Relaxed structures from a DFT study of the Pd adatom on Si-terminated MnP-type PdSi(100)

They can include metastable forms and reference structures, such as a clean host or a free molecule. Learned potentials proposed many of the starting structures, and made any amorphous part.

A slab (Pd49Si42), relaxed in r2SCAN with the first 42 atoms held:
91
Lattice="10.3501 -6.1305 0 10.3501 6.1305 0 0 0 24" pbc="T T F"
Pd 7.763 -4.237 6.533
Pd 11.213 -4.237 6.533
Pd 6.038 -1.894 6.5
Pd 9.488 -1.894 6.5
Pd 12.938 -1.894 6.5
Pd 16.388 -1.894 6.5
Pd 4.313 1.894 6.533
Pd 7.763 1.894 6.533
Pd 11.213 1.894 6.533
Pd 14.663 1.894 6.533
Pd 9.488 4.237 6.5
Pd 12.938 4.237 6.5
Si 0.862 -0.443 7.499
Si 4.313 -0.443 7.499
Si 7.763 -0.443 7.499
Si 11.213 -0.443 7.499
Si 14.663 -0.443 7.499
Si 18.113 -0.443 7.499
Si 6.038 -3.508 8.326
Si 9.488 -3.508 8.326
Si 12.938 -3.508 8.326
Si 6.038 2.622 8.326
Si 9.488 2.622 8.326
Si 12.938 2.622 8.326
Pd 11.213 -4.959 9.325
Pd 2.587 -1.171 9.292
Pd 6.038 -1.171 9.292
Pd 9.488 -1.171 9.292
Pd 12.938 -1.171 9.292
Pd 16.388 -1.171 9.292
Pd 4.313 1.171 9.325
Pd 7.763 1.171 9.325
Pd 11.213 1.171 9.325
Pd 14.663 1.171 9.325
Pd 18.113 1.171 9.325
Pd 9.488 4.959 9.292
Si 7.763 -2.622 10.29
Si 11.213 -2.622 10.29
Si 14.663 -2.622 10.29
Si 7.763 3.508 10.29
Si 11.213 3.508 10.29
Si 14.663 3.508 10.29
Si 2.582 0.441 11.153
Si 6.028 0.414 11.163
Si 9.488 0.424 11.152
Si 12.939 0.403 11.179
Si 16.409 0.441 11.155
Si 19.857 0.411 11.177
Pd 9.456 -1.912 12.05
Pd 16.399 -1.905 12.045
Pd 12.934 4.242 12.04
Pd 7.776 -4.256 12.107
Pd 11.219 -4.223 12.09
Pd 6.052 -1.945 12.066
Pd 12.971 -1.904 12.134
Pd 4.304 1.886 12.126
Pd 7.792 1.882 12.078
Pd 11.213 1.886 12.11
Pd 14.67 1.9 12.079
Pd 9.465 4.19 12.101
Si 4.345 -0.511 13.131
Si 11.168 -0.451 13.071
Si 0.804 -0.424 13.13
Si 7.702 -0.388 13.069
Si 14.678 -0.4 13.072
Si 18.154 -0.442 13.149
Si 12.888 2.702 13.888
Si 6.136 -3.579 14.033
Si 9.477 2.471 14.048
Si 5.798 2.839 14.024
Si 13.094 -3.777 14.067
Si 9.62 -3.335 14.051
Pd 11.169 -4.92 14.843
Pd 11.726 -2.009 14.817
Pd 9.176 -1.017 14.817
Pd 16.431 -0.971 14.766
Pd 7.505 1.341 14.838
Pd 14.561 1.338 14.822
Pd 2.463 -1.209 14.874
Pd 6.193 -1.241 14.877
Pd 4.497 0.988 14.933
Pd 11.429 1.116 14.904
Pd 18.34 1.256 14.88
Pd 9.519 4.848 14.916
Si 13.314 -0.485 15.613
Si 4.334 -2.506 15.689
Pd 14.367 -2.584 15.788
Si 11.203 3.381 15.83
Si 7.664 3.657 15.809
Si 7.813 -2.695 15.85
Si 5.907 2.237 16.573

A slab (Pd49Si42), relaxed in r2SCAN with the first 42 atoms held:
91
Lattice="10.3501 -6.1305 0 10.3501 6.1305 0 0 0 24" pbc="T T F"
Pd 7.763 -4.237 6.533
Pd 11.213 -4.237 6.533
Pd 6.038 -1.894 6.5
Pd 9.488 -1.894 6.5
Pd 12.938 -1.894 6.5
Pd 16.388 -1.894 6.5
Pd 4.313 1.894 6.533
Pd 7.763 1.894 6.533
Pd 11.213 1.894 6.533
Pd 14.663 1.894 6.533
Pd 9.488 4.237 6.5
Pd 12.938 4.237 6.5
Si 0.862 -0.443 7.499
Si 4.313 -0.443 7.499
Si 7.763 -0.443 7.499
Si 11.213 -0.443 7.499
Si 14.663 -0.443 7.499
Si 18.113 -0.443 7.499
Si 6.038 -3.508 8.326
Si 9.488 -3.508 8.326
Si 12.938 -3.508 8.326
Si 6.038 2.622 8.326
Si 9.488 2.622 8.326
Si 12.938 2.622 8.326
Pd 11.213 -4.959 9.325
Pd 2.587 -1.171 9.292
Pd 6.038 -1.171 9.292
Pd 9.488 -1.171 9.292
Pd 12.938 -1.171 9.292
Pd 16.388 -1.171 9.292
Pd 4.313 1.171 9.325
Pd 7.763 1.171 9.325
Pd 11.213 1.171 9.325
Pd 14.663 1.171 9.325
Pd 18.113 1.171 9.325
Pd 9.488 4.959 9.292
Si 7.763 -2.622 10.29
Si 11.213 -2.622 10.29
Si 14.663 -2.622 10.29
Si 7.763 3.508 10.29
Si 11.213 3.508 10.29
Si 14.663 3.508 10.29
Si 6.054 0.438 11.141
Si 2.607 0.402 11.177
Si 9.488 0.427 11.159
Si 12.926 0.41 11.169
Si 16.36 0.399 11.168
Si 19.835 0.43 11.153
Pd 6.044 -1.913 11.99
Pd 7.748 -4.249 12.086
Pd 11.229 -4.227 12.083
Pd 9.467 -1.913 12.078
Pd 12.973 -1.919 12.099
Pd 16.36 -1.915 12.078
Pd 4.315 1.86 12.106
Pd 7.769 1.915 12.092
Pd 11.212 1.897 12.097
Pd 14.634 1.885 12.093
Pd 9.485 4.218 12.066
Pd 12.938 4.235 12.193
Si 0.832 -0.406 13.027
Si 7.761 -0.384 13.078
Si 18.104 -0.437 13.122
Si 4.401 -0.49 13.186
Si 11.195 -0.503 13.164
Si 14.674 -0.43 13.211
Si 6.036 -3.449 13.866
Si 12.993 -3.589 13.957
Si 9.372 -3.522 13.956
Si 12.849 2.4 13.953
Si 6.085 2.624 14.006
Si 9.599 2.692 14.014
Pd 11.149 -4.858 14.814
Pd 6.23 -1.125 14.793
Pd 9.291 -1.183 14.907
Pd 12.959 -1.249 14.871
Pd 16.487 -1.165 14.896
Pd 11.114 1.089 14.857
Pd 4.408 1.209 14.88
Pd 17.992 1.247 14.887
Pd 7.865 1.321 14.869
Pd 14.74 1.304 14.908
Pd 9.499 4.982 14.853
Pd 3.532 -1.91 15.03
Si 11.843 5.226 15.542
Si 11.01 -2.523 15.774
Si 7.859 3.523 15.819
Si 7.753 -2.684 15.929
Si 14.873 -2.563 15.882
Si 5.454 -3.09 16.296
Pd 12.914 -3.582 16.511

A slab (Pd49Si42), relaxed in r2SCAN with the first 42 atoms held:
91
Lattice="10.3501 -6.1305 0 10.3501 6.1305 0 0 0 24" pbc="T T F"
Pd 7.763 -4.237 6.533
Pd 11.213 -4.237 6.533
Pd 6.038 -1.894 6.5
Pd 9.488 -1.894 6.5
Pd 12.938 -1.894 6.5
Pd 16.388 -1.894 6.5
Pd 4.313 1.894 6.533
Pd 7.763 1.894 6.533
Pd 11.213 1.894 6.533
Pd 14.663 1.894 6.533
Pd 9.488 4.237 6.5
Pd 12.938 4.237 6.5
Si 0.862 -0.443 7.499
Si 4.313 -0.443 7.499
Si 7.763 -0.443 7.499
Si 11.213 -0.443 7.499
Si 14.663 -0.443 7.499
Si 18.113 -0.443 7.499
Si 6.038 -3.508 8.326
Si 9.488 -3.508 8.326
Si 12.938 -3.508 8.326
Si 6.038 2.622 8.326
Si 9.488 2.622 8.326
Si 12.938 2.622 8.326
Pd 11.213 -4.959 9.325
Pd 2.587 -1.171 9.292
Pd 6.038 -1.171 9.292
Pd 9.488 -1.171 9.292
Pd 12.938 -1.171 9.292
Pd 16.388 -1.171 9.292
Pd 4.313 1.171 9.325
Pd 7.763 1.171 9.325
Pd 11.213 1.171 9.325
Pd 14.663 1.171 9.325
Pd 18.113 1.171 9.325
Pd 9.488 4.959 9.292
Si 7.763 -2.622 10.29
Si 11.213 -2.622 10.29
Si 14.663 -2.622 10.29
Si 7.763 3.508 10.29
Si 11.213 3.508 10.29
Si 14.663 3.508 10.29
Si 6.055 0.443 11.139
Si 2.599 0.399 11.189
Si 9.503 0.424 11.155
Si 12.926 0.403 11.177
Si 16.343 0.418 11.151
Si 19.833 0.425 11.162
Pd 6.041 -1.905 11.987
Pd 7.736 -4.249 12.08
Pd 11.224 -4.247 12.094
Pd 9.492 -1.919 12.076
Pd 12.948 -1.927 12.096
Pd 16.366 -1.897 12.07
Pd 4.321 1.867 12.121
Pd 7.787 1.915 12.086
Pd 11.218 1.891 12.088
Pd 14.624 1.896 12.091
Pd 9.494 4.218 12.054
Pd 12.918 4.239 12.192
Si 0.839 -0.46 13.146
Si 4.394 -0.499 13.15
Si 7.801 -0.385 13.064
Si 18.073 -0.434 13.137
Si 11.212 -0.497 13.208
Si 14.624 -0.404 13.206
Si 12.976 -3.647 13.917
Si 6.028 -3.444 13.858
Si 9.348 -3.518 13.952
Si 12.813 2.511 13.976
Si 6.068 2.64 13.961
Si 9.561 2.699 14.003
Pd 11.065 -4.931 14.843
Pd 6.312 -1.135 14.773
Pd 9.345 5.009 14.772
Pd 12.966 -1.332 14.905
Pd 9.342 -1.17 14.909
Pd 16.356 -1.142 14.874
Pd 4.461 1.107 14.934
Pd 11.121 1.154 14.856
Pd 7.83 1.327 14.858
Pd 17.974 1.259 14.905
Pd 14.687 1.356 14.899
Pd 3.647 -1.881 15.088
Si 11.021 -2.583 15.763
Si 7.742 3.541 15.762
Si 14.869 -2.674 15.882
Si 2.448 -0.03 15.897
Si 7.799 -2.664 15.95
Si 5.516 -3.132 16.299
Pd 12.909 -3.778 16.477

A slab (Pd49Si42), relaxed in r2SCAN with the first 42 atoms held:
91
Lattice="10.3501 -6.1305 0 10.3501 6.1305 0 0 0 24" pbc="T T F"
Pd 7.763 -4.237 6.533
Pd 11.213 -4.237 6.533
Pd 6.038 -1.894 6.5
Pd 9.488 -1.894 6.5
Pd 12.938 -1.894 6.5
Pd 16.388 -1.894 6.5
Pd 4.313 1.894 6.533
Pd 7.763 1.894 6.533
Pd 11.213 1.894 6.533
Pd 14.663 1.894 6.533
Pd 9.488 4.237 6.5
Pd 12.938 4.237 6.5
Si 0.862 -0.443 7.499
Si 4.313 -0.443 7.499
Si 7.763 -0.443 7.499
Si 11.213 -0.443 7.499
Si 14.663 -0.443 7.499
Si 18.113 -0.443 7.499
Si 6.038 -3.508 8.326
Si 9.488 -3.508 8.326
Si 12.938 -3.508 8.326
Si 6.038 2.622 8.326
Si 9.488 2.622 8.326
Si 12.938 2.622 8.326
Pd 11.213 -4.959 9.325
Pd 2.587 -1.171 9.292
Pd 6.038 -1.171 9.292
Pd 9.488 -1.171 9.292
Pd 12.938 -1.171 9.292
Pd 16.388 -1.171 9.292
Pd 4.313 1.171 9.325
Pd 7.763 1.171 9.325
Pd 11.213 1.171 9.325
Pd 14.663 1.171 9.325
Pd 18.113 1.171 9.325
Pd 9.488 4.959 9.292
Si 7.763 -2.622 10.29
Si 11.213 -2.622 10.29
Si 14.663 -2.622 10.29
Si 7.763 3.508 10.29
Si 11.213 3.508 10.29
Si 14.663 3.508 10.29
Si 19.82 0.431 11.147
Si 2.579 0.392 11.179
Si 6.026 0.434 11.155
Si 9.509 0.42 11.162
Si 12.951 0.412 11.168
Si 16.387 0.42 11.153
Pd 9.518 -1.915 12.009
Pd 9.459 4.215 11.984
Pd 11.231 -4.269 12.103
Pd 7.741 -4.216 12.091
Pd 6.048 -1.902 12.09
Pd 12.898 -1.921 12.081
Pd 16.385 -1.911 12.102
Pd 4.292 1.889 12.11
Pd 7.747 1.879 12.089
Pd 11.242 1.891 12.086
Pd 14.673 1.889 12.101
Pd 12.967 4.228 12.186
Si 4.369 -0.404 13.074
Si 7.794 -0.436 13.127
Si 18.091 -0.392 13.111
Si 14.682 -0.475 13.165
Si 11.181 -0.427 13.213
Si 11.136 5.606 13.166
Si 9.482 2.663 13.849
Si 9.442 -3.466 13.891
Si 6.054 -3.466 14.023
Si 12.792 -3.542 13.991
Si 13.041 2.387 13.955
Si 6.093 2.595 14.017
Pd 10.995 -4.987 14.845
Pd 9.432 -1.132 14.809
Pd 12.987 -1.101 14.76
Pd 9.299 4.952 14.788
Pd 6.135 -1.211 14.892
Pd 16.516 -1.215 14.933
Pd 14.827 1.145 14.863
Pd 4.276 1.3 14.872
Pd 7.875 1.256 14.892
Pd 11.145 1.315 14.903
Pd 18.121 1.289 14.901
Pd 12.006 4.199 15.033
Si 3.758 -1.012 15.439
Si 14.691 -2.497 15.771
Si 7.751 3.45 15.937
Si 7.834 -2.622 15.959
Si 10.173 -3.068 16.257
Si 10.057 3.02 16.284
Pd 12.578 -3.379 16.384

A slab (Pd49Si42), relaxed in r2SCAN with the first 42 atoms held:
91
Lattice="10.3501 -6.1305 0 10.3501 6.1305 0 0 0 24" pbc="T T F"
Pd 7.763 -4.237 6.533
Pd 11.213 -4.237 6.533
Pd 6.038 -1.894 6.5
Pd 9.488 -1.894 6.5
Pd 12.938 -1.894 6.5
Pd 16.388 -1.894 6.5
Pd 4.313 1.894 6.533
Pd 7.763 1.894 6.533
Pd 11.213 1.894 6.533
Pd 14.663 1.894 6.533
Pd 9.488 4.237 6.5
Pd 12.938 4.237 6.5
Si 0.862 -0.443 7.499
Si 4.313 -0.443 7.499
Si 7.763 -0.443 7.499
Si 11.213 -0.443 7.499
Si 14.663 -0.443 7.499
Si 18.113 -0.443 7.499
Si 6.038 -3.508 8.326
Si 9.488 -3.508 8.326
Si 12.938 -3.508 8.326
Si 6.038 2.622 8.326
Si 9.488 2.622 8.326
Si 12.938 2.622 8.326
Pd 11.213 -4.959 9.325
Pd 2.587 -1.171 9.292
Pd 6.038 -1.171 9.292
Pd 9.488 -1.171 9.292
Pd 12.938 -1.171 9.292
Pd 16.388 -1.171 9.292
Pd 4.313 1.171 9.325
Pd 7.763 1.171 9.325
Pd 11.213 1.171 9.325
Pd 14.663 1.171 9.325
Pd 18.113 1.171 9.325
Pd 9.488 4.959 9.292
Si 7.763 -2.622 10.29
Si 11.213 -2.622 10.29
Si 14.663 -2.622 10.29
Si 7.763 3.508 10.29
Si 11.213 3.508 10.29
Si 14.663 3.508 10.29
Si 2.597 0.416 11.16
Si 6.033 0.417 11.166
Si 9.512 0.437 11.153
Si 12.949 0.413 11.177
Si 16.362 0.428 11.162
Si 19.806 0.412 11.161
Pd 9.516 -1.919 11.991
Pd 11.219 -4.251 12.081
Pd 7.726 -4.227 12.09
Pd 6.015 -1.903 12.129
Pd 12.916 -1.941 12.076
Pd 16.374 -1.902 12.08
Pd 4.314 1.873 12.113
Pd 7.747 1.886 12.082
Pd 11.238 1.888 12.094
Pd 14.651 1.9 12.102
Pd 9.461 4.192 12.052
Pd 12.964 4.227 12.102
Si 0.8 -0.433 13.051
Si 7.819 -0.414 13.057
Si 18.126 -0.437 13.133
Si 4.326 -0.465 13.179
Si 11.206 -0.462 13.177
Si 14.632 -0.453 13.174
Si 9.424 -3.457 13.873
Si 12.843 -3.585 13.973
Si 6.034 2.631 13.987
Si 9.541 2.581 13.96
Si 6.04 -3.504 14.061
Si 13.031 2.686 14.068
Pd 11.002 -4.914 14.831
Pd 12.961 -1.177 14.793
Pd 9.427 -1.105 14.774
Pd 14.697 1.199 14.849
Pd 6.443 -1.253 14.942
Pd 16.461 -1.175 14.878
Pd 2.325 -1.133 14.89
Pd 4.316 1.225 14.881
Pd 18.138 1.224 14.882
Pd 7.778 1.295 14.857
Pd 11.3 1.255 14.869
Pd 9.547 4.895 14.867
Si 14.736 -2.499 15.81
Si 7.826 3.512 15.772
Si 4.38 -0.976 15.929
Si 11.168 3.422 15.872
Si 8.03 -2.747 15.99
Si 10.423 -2.891 16.185
Pd 12.701 -3.476 16.403

A slab (Pd64Si56), relaxed in r2SCAN with the first 56 atoms held:
120
Lattice="13.8002 0 0 6.9001 12.2611 0 0 0 24" pbc="T T F"
Pd 4.313 1.894 6.533
Pd 7.763 1.894 6.533
Pd 11.213 1.894 6.533
Pd 14.663 1.894 6.533
Pd 2.587 4.237 6.5
Pd 6.038 4.237 6.5
Pd 9.488 4.237 6.5
Pd 12.938 4.237 6.5
Pd 7.763 8.024 6.533
Pd 11.213 8.024 6.533
Pd 14.663 8.024 6.533
Pd 18.113 8.024 6.533
Pd 6.038 10.367 6.5
Pd 9.488 10.367 6.5
Pd 12.938 10.367 6.5
Pd 16.388 10.367 6.5
Si 4.313 5.688 7.499
Si 7.763 5.688 7.499
Si 11.213 5.688 7.499
Si 14.663 5.688 7.499
Si 7.763 11.818 7.499
Si 11.213 11.818 7.499
Si 14.663 11.818 7.499
Si 18.113 11.818 7.499
Si 2.587 2.622 8.326
Si 6.038 2.622 8.326
Si 9.488 2.622 8.326
Si 12.938 2.622 8.326
Si 6.038 8.753 8.326
Si 9.488 8.753 8.326
Si 12.938 8.753 8.326
Si 16.388 8.753 8.326
Pd 0.863 1.171 9.325
Pd 4.313 1.171 9.325
Pd 7.763 1.171 9.325
Pd 11.213 1.171 9.325
Pd 6.038 4.959 9.292
Pd 9.488 4.959 9.292
Pd 12.938 4.959 9.292
Pd 16.388 4.959 9.292
Pd 4.313 7.302 9.325
Pd 7.763 7.302 9.325
Pd 11.213 7.302 9.325
Pd 14.663 7.302 9.325
Pd 9.488 11.09 9.292
Pd 12.938 11.09 9.292
Pd 16.388 11.09 9.292
Pd 19.838 11.09 9.292
Si 4.313 3.508 10.29
Si 7.763 3.508 10.29
Si 11.213 3.508 10.29
Si 14.663 3.508 10.29
Si 7.763 9.639 10.29
Si 11.213 9.639 10.29
Si 14.663 9.639 10.29
Si 18.113 9.639 10.29
Si 2.587 0.41 11.175
Si 6.038 0.41 11.175
Si 9.488 0.41 11.175
Si 12.938 0.41 11.175
Si 6.038 6.54 11.175
Si 9.488 6.54 11.175
Si 12.938 6.54 11.175
Si 16.388 6.54 11.175
Pd 4.313 1.883 12.087
Pd 7.763 1.883 12.087
Pd 11.213 1.883 12.087
Pd 14.663 1.883 12.087
Pd 2.587 4.208 12.083
Pd 6.038 4.208 12.083
Pd 9.488 4.208 12.083
Pd 12.938 4.208 12.083
Pd 7.763 8.013 12.087
Pd 11.213 8.013 12.087
Pd 14.663 8.013 12.087
Pd 18.113 8.013 12.087
Pd 6.038 10.338 12.083
Pd 9.488 10.338 12.083
Pd 12.938 10.338 12.083
Pd 16.388 10.338 12.083
Si 4.313 5.689 13.158
Si 7.763 5.689 13.158
Si 11.213 5.689 13.158
Si 14.663 5.689 13.158
Si 7.763 11.819 13.158
Si 11.213 11.819 13.158
Si 14.663 11.819 13.158
Si 18.113 11.819 13.158
Si 2.587 2.609 13.989
Si 6.038 2.609 13.989
Si 9.488 2.609 13.989
Si 12.938 2.609 13.989
Si 6.038 8.74 13.989
Si 9.488 8.74 13.989
Si 12.938 8.74 13.989
Si 16.388 8.74 13.989
Pd 0.863 1.264 14.883
Pd 4.313 1.264 14.883
Pd 7.763 1.264 14.883
Pd 11.213 1.264 14.883
Pd 6.038 4.947 14.883
Pd 9.488 4.947 14.883
Pd 12.938 4.947 14.883
Pd 16.388 4.947 14.883
Pd 4.313 7.395 14.883
Pd 7.763 7.395 14.883
Pd 11.213 7.395 14.883
Pd 14.663 7.395 14.883
Pd 9.488 11.078 14.883
Pd 12.938 11.078 14.883
Pd 16.388 11.078 14.883
Pd 19.838 11.078 14.883
Si 4.313 3.517 15.797
Si 7.763 3.517 15.797
Si 11.213 3.517 15.797
Si 14.663 3.517 15.797
Si 7.763 9.647 15.797
Si 11.213 9.647 15.797
Si 14.663 9.647 15.797
Si 18.113 9.647 15.797

A slab (Pd65Si56), relaxed in r2SCAN with the first 56 atoms held:
121
Lattice="13.8002 0 0 6.9001 12.2611 0 0 0 24" pbc="T T F"
Pd 4.313 1.894 6.533
Pd 7.763 1.894 6.533
Pd 11.213 1.894 6.533
Pd 14.663 1.894 6.533
Pd 2.587 4.237 6.5
Pd 6.038 4.237 6.5
Pd 9.488 4.237 6.5
Pd 12.938 4.237 6.5
Pd 7.763 8.024 6.533
Pd 11.213 8.024 6.533
Pd 14.663 8.024 6.533
Pd 18.113 8.024 6.533
Pd 6.038 10.367 6.5
Pd 9.488 10.367 6.5
Pd 12.938 10.367 6.5
Pd 16.388 10.367 6.5
Si 4.313 5.688 7.499
Si 7.763 5.688 7.499
Si 11.213 5.688 7.499
Si 14.663 5.688 7.499
Si 7.763 11.818 7.499
Si 11.213 11.818 7.499
Si 14.663 11.818 7.499
Si 18.113 11.818 7.499
Si 2.587 2.622 8.326
Si 6.038 2.622 8.326
Si 9.488 2.622 8.326
Si 12.938 2.622 8.326
Si 6.038 8.753 8.326
Si 9.488 8.753 8.326
Si 12.938 8.753 8.326
Si 16.388 8.753 8.326
Pd 0.863 1.171 9.325
Pd 4.313 1.171 9.325
Pd 7.763 1.171 9.325
Pd 11.213 1.171 9.325
Pd 6.038 4.959 9.292
Pd 9.488 4.959 9.292
Pd 12.938 4.959 9.292
Pd 16.388 4.959 9.292
Pd 4.313 7.302 9.325
Pd 7.763 7.302 9.325
Pd 11.213 7.302 9.325
Pd 14.663 7.302 9.325
Pd 9.488 11.09 9.292
Pd 12.938 11.09 9.292
Pd 16.388 11.09 9.292
Pd 19.838 11.09 9.292
Si 4.313 3.508 10.29
Si 7.763 3.508 10.29
Si 11.213 3.508 10.29
Si 14.663 3.508 10.29
Si 7.763 9.639 10.29
Si 11.213 9.639 10.29
Si 14.663 9.639 10.29
Si 18.113 9.639 10.29
Si 12.938 0.433 11.148
Si 2.591 0.399 11.183
Si 6.038 0.409 11.161
Si 9.485 0.399 11.183
Si 6.038 6.549 11.164
Si 12.938 6.487 11.227
Si 9.496 6.573 11.166
Si 16.38 6.572 11.166
Pd 2.64 4.244 12.008
Pd 9.435 4.244 12.007
Pd 4.326 1.876 12.085
Pd 7.751 1.876 12.085
Pd 11.223 1.884 12.094
Pd 14.653 1.884 12.094
Pd 6.038 4.197 12.106
Pd 7.752 8.038 12.082
Pd 11.242 7.998 12.105
Pd 14.633 7.997 12.105
Pd 18.124 8.038 12.082
Pd 9.517 10.329 12.082
Pd 12.939 10.349 12.086
Pd 16.358 10.329 12.082
Pd 6.038 10.396 12.072
Pd 12.938 4.227 12.228
Si 4.391 5.745 13.121
Si 7.684 5.746 13.121
Si 11.11 5.636 13.219
Si 14.765 5.635 13.218
Si 7.822 11.814 13.169
Si 11.238 11.829 13.166
Si 14.638 11.829 13.167
Si 18.055 11.814 13.168
Si 2.587 2.758 13.877
Si 9.491 2.759 13.877
Si 12.939 2.228 14.008
Si 6.039 2.46 14.007
Si 12.939 8.686 14.007
Si 9.502 8.757 14.003
Si 16.375 8.757 14.003
Si 6.038 8.864 13.981
Pd 1.085 1.183 14.922
Pd 10.993 1.183 14.922
Pd 4.151 1.262 14.892
Pd 7.928 1.263 14.892
Pd 11.55 3.964 14.893
Pd 14.327 3.964 14.893
Pd 6.038 4.934 14.93
Pd 3.001 5.071 14.91
Pd 9.076 5.072 14.909
Pd 11.151 7.341 14.888
Pd 14.727 7.341 14.887
Pd 4.359 7.506 14.881
Pd 7.717 7.506 14.881
Pd 9.587 11.049 14.907
Pd 12.937 11.035 14.902
Pd 16.291 11.048 14.907
Pd 19.838 11.17 14.87
Si 11.254 9.573 15.846
Si 14.622 9.573 15.845
Si 7.761 9.741 15.798
Si 18.116 9.74 15.799
Si 4.457 3.449 15.901
Si 7.621 3.451 15.901
Si 2.226 2.852 16.365
Si 9.851 2.85 16.365

A slab (Pd65Si56), relaxed in r2SCAN with the first 56 atoms held:
121
Lattice="13.8002 0 0 6.9001 12.2611 0 0 0 24" pbc="T T F"
Pd 4.313 1.894 6.533
Pd 7.763 1.894 6.533
Pd 11.213 1.894 6.533
Pd 14.663 1.894 6.533
Pd 2.587 4.237 6.5
Pd 6.038 4.237 6.5
Pd 9.488 4.237 6.5
Pd 12.938 4.237 6.5
Pd 7.763 8.024 6.533
Pd 11.213 8.024 6.533
Pd 14.663 8.024 6.533
Pd 18.113 8.024 6.533
Pd 6.038 10.367 6.5
Pd 9.488 10.367 6.5
Pd 12.938 10.367 6.5
Pd 16.388 10.367 6.5
Si 4.313 5.688 7.499
Si 7.763 5.688 7.499
Si 11.213 5.688 7.499
Si 14.663 5.688 7.499
Si 7.763 11.818 7.499
Si 11.213 11.818 7.499
Si 14.663 11.818 7.499
Si 18.113 11.818 7.499
Si 2.587 2.622 8.326
Si 6.038 2.622 8.326
Si 9.488 2.622 8.326
Si 12.938 2.622 8.326
Si 6.038 8.753 8.326
Si 9.488 8.753 8.326
Si 12.938 8.753 8.326
Si 16.388 8.753 8.326
Pd 0.863 1.171 9.325
Pd 4.313 1.171 9.325
Pd 7.763 1.171 9.325
Pd 11.213 1.171 9.325
Pd 6.038 4.959 9.292
Pd 9.488 4.959 9.292
Pd 12.938 4.959 9.292
Pd 16.388 4.959 9.292
Pd 4.313 7.302 9.325
Pd 7.763 7.302 9.325
Pd 11.213 7.302 9.325
Pd 14.663 7.302 9.325
Pd 9.488 11.09 9.292
Pd 12.938 11.09 9.292
Pd 16.388 11.09 9.292
Pd 19.838 11.09 9.292
Si 4.313 3.508 10.29
Si 7.763 3.508 10.29
Si 11.213 3.508 10.29
Si 14.663 3.508 10.29
Si 7.763 9.639 10.29
Si 11.213 9.639 10.29
Si 14.663 9.639 10.29
Si 18.113 9.639 10.29
Si 2.606 0.404 11.176
Si 6.017 0.439 11.158
Si 9.496 0.408 11.184
Si 12.92 0.422 11.168
Si 6.04 6.547 11.182
Si 9.49 6.54 11.169
Si 12.957 6.536 11.168
Si 16.39 6.543 11.161
Pd 6.01 10.352 12.031
Pd 12.92 10.364 12.008
Pd 4.303 1.887 12.096
Pd 7.766 1.888 12.084
Pd 11.206 1.866 12.096
Pd 14.668 1.868 12.087
Pd 2.572 4.218 12.084
Pd 6.038 4.236 12.1
Pd 9.478 4.217 12.089
Pd 12.96 4.201 12.081
Pd 7.774 8.01 12.095
Pd 11.222 8.009 12.085
Pd 14.682 8.025 12.086
Pd 18.101 8.014 12.092
Pd 9.518 10.32 12.076
Pd 16.398 10.346 12.079
Si 11.243 5.674 13.111
Si 7.761 11.82 13.12
Si 14.623 11.851 13.132
Si 4.276 5.72 13.157
Si 7.775 5.704 13.203
Si 14.674 5.707 13.162
Si 18.092 11.727 13.324
Si 11.181 11.787 13.255
Si 6.046 8.814 13.91
Si 12.986 8.818 13.866
Si 2.595 2.614 13.999
Si 9.501 2.627 14.011
Si 12.939 2.597 13.996
Si 5.997 2.671 14.017
Si 9.562 8.692 14.018
Si 16.36 8.781 14.041
Pd 11.428 7.307 14.828
Pd 9.327 11.126 14.766
Pd 12.988 11.149 14.789
Pd 16.16 11.095 14.791
Pd 19.996 11.101 14.783
Pd 0.86 1.293 14.899
Pd 4.325 1.285 14.901
Pd 11.209 1.269 14.889
Pd 7.728 1.353 14.88
Pd 12.983 4.906 14.892
Pd 5.961 4.992 14.898
Pd 9.578 4.974 14.882
Pd 16.391 4.96 14.898
Pd 4.321 7.432 14.863
Pd 7.746 7.394 14.903
Pd 14.607 7.382 14.893
Si 7.769 3.642 15.741
Si 4.277 3.516 15.844
Si 11.252 3.508 15.812
Si 14.699 3.518 15.82
Si 14.592 9.631 15.927
Si 7.752 9.811 16.142
Si 12.323 9.115 16.258
Si 5.876 8.473 16.357
Pd 9.911 8.917 16.38
